First-principles data

1. bare Mo(110) surface, reaction [C6H17N2Si]* + Mo(C6H6)2 → [C6H17N2Si]Mo(C6H6)* + C6H6 at a full inhibitor layer of bis(dimethylamino)dimethylsilane (bound by SiMe2(NMe2)2 → SiC6H17N2* + ½ H2; 2.0 per nm²), 1.54 nm² of surface per supercell: rev-vdW-DF2//r2SCAN+rVV10 (remark: not checked against measurements; a structure isn't fully relaxed) ΔE, separated reactants → separated products 2.32 eV